Compound	Method	K0 [GPa]	expt.
rock-salt MgO	GGA-PBEsol	158	bulk modulus 162 GPa (periclase, 298 K)